1. NbRu₂Pt (P4/mmm): r2SCAN+rVV10 theoretical density 13.90 g/cm³, decomposition energy ΔEd (compound minus competing phases) -15 meV atom⁻¹, cohesive energy 7.01 eV/atom, DOS at the Fermi level 0.69 per eV per atom
2. calcium zinc phosphate (CaZn₂(PO₄)₂) (P-1): DFT-r2SCAN theoretical density 3.64 g/cm³, decomposition energy ΔEd (compound minus competing phases) -20 meV atom⁻¹, cohesive energy 5.14 eV/atom
3. chalcopyrite CdSnSb₂: r2SCAN+rVV10 theoretical density 5.71 g/cm³, decomposition energy ΔEd (compound minus competing phases) -6 meV atom⁻¹, cohesive energy 2.63 eV/atom, DOS at the Fermi level 0.00 per eV per atom
4. jagüéite (Cu₂Pd₃Se₄): DFT-PBEsol theoretical density 8.32 g/cm³, decomposition energy ΔEd (compound minus competing phases) 3 meV atom⁻¹, DOS at the Fermi level 0.24 per eV per atom [measured: density = 8.02 g/cm³ (jagueite, natural, slightly Ag-bearing, X-ray density)]
5. ScFeB₂ (Pnma), spin-unpolarized: DFT-r2SCAN theoretical density 5.08 g/cm³, cohesive energy 5.82 eV/atom, DOS at the Fermi level 0.562 per eV per atom
6. AlZr3N2 (P63/mmc): DFT-PBEsol theoretical density 6.23 g/cm³, decomposition energy ΔEd (compound minus competing phases) 31 meV atom⁻¹, DOS at the Fermi level 0.48 per eV per atom
7. Bi4P2Te3 (P-3m1): rev-vdW-DF2 theoretical density 7.82 g/cm³, decomposition energy ΔEd (compound minus competing phases) 62 meV atom⁻¹
8. Ga₂₇As₂₅N₂ (P1): DFT-r2SCAN theoretical density 5.37 g/cm³, decomposition energy ΔEd (compound minus competing phases) 58 meV atom⁻¹, cohesive energy 3.34 eV/atom
9. Ta6Fe7 (R3m): DFT-r2SCAN theoretical density 13.07 g/cm³, cohesive energy 6.24 eV/atom, DOS at the Fermi level 0.524 per eV per atom
10. Ca₂Ga₃ (Fdd2): DFT-r2SCAN theoretical density 4.22 g/cm³, decomposition energy ΔEd (compound minus competing phases) 55 meV atom⁻¹, cohesive energy 3.06 eV/atom, DOS at the Fermi level 0.36 per eV per atom
11. SrTh₃N₄ (P6₃/mmc), spin-unpolarized: DFT-r2SCAN theoretical density 9.82 g/cm³, cohesive energy 6.46 eV/atom, DOS at the Fermi level 0.283 per eV per atom
12. K₂MgBr₄ (I4/mmm): r2SCAN+rVV10 theoretical density 3.15 g/cm³, decomposition energy ΔEd (compound minus competing phases) 37 meV atom⁻¹, cohesive energy 3.21 eV/atom